First-principles data

Task: estimate the PBEsol+DMFT result for NbPt2 (space group I4/mmm).
Answer: long-time d-shell moment in the paramagnet (maximum over sites) 0.091 μB, largest equal-time local magnetic moment of any d shell 1.685 μB and quasiparticle mass renormalisation 1.074

Task: estimate the HSE06 result for Cl replacing Se (next to 3 Mg and 1 Zn) in trigonal Zn₅MgS₄Se₂ (space group P3m1, #156) (1 in 6).
Answer: calculated maximum bandgap in the neighbourhood of the Fermi energy 2.358 eV and calculated ε(lowest unoccupied) − ε(highest occupied) 0.000 eV

Task: estimate the PBEsol result for a (11-20)-oriented hexagonal Ni₂Y₂Te surface (space group P-6m2, #187) (8.0 Å film).
Answer: surface energy γ 1.24 J m-2

Q: What does r2SCAN+SOC give for neutral H at an interstitial site in tetragonal Pt₂BaAs₂ (space group I4/mmm, #139) (25-atom cell, from the pure elements) (remark: doubtful: it includes the strain energy of another functional's geometry)?
A: The formation energy is -0.27 eV.

Task: estimate the r2SCAN+SOC result for a neutral Si monovacancy (8-fold site) in trigonal Sr₃Si₅ (space group P31m, #157) (48-atom cell, Si-rich).
Answer: formation energy 0.73 eV

Q: What does PBEsol give for a neutral Ir vacancy in Y2IrRh (space group P4/mmm) (32-atom cell)?
A: The density of states N(E) averaged over approximately EF ± 0.4 eV is 0.477 states/eV per atom.

Task: estimate the SevenNet-l3i5 (machine-learned potential) result for CdSnZnO3 (space group P21/m).
Answer: enthalpy of formation -1.14 eV per atom

Task: estimate the optB86b-vdW result for Ge substituting for Nb in Nb3Ir (space group Pm-3n) (1 in 24) (remark: doubtful: it includes the strain energy of another functional's geometry).
Answer: substitutional energy 0.26 eV